## noncrystalline SiO$_{2}$ surface with 4.1 OH per 100 Å², etch step (*O)2SiF2 + H(g) → (*O)SiHF2 + *O• (H• breaking the Si-O back bond, from the Si side; once the site has reacted with 1 HF), at a site with one Si that starts bonded to F at 1.57, F at 1.58, O at 1.60 and O at 1.61 Å, whose 1.61 Å bond breaks, 1.45 nm² cell
rev-vdW-DF2//r²SCAN+rVV10 results
remark: not checked against measurements; one patch of a glass that a learned potential made; one site of one small amorphous model; the surface is metastable, as it has a lower form
adsorption energy before reaction (negative if bound): -0.11 eV
reaction energy (from the separated reactants to the product, at the best site found): 1.38 eV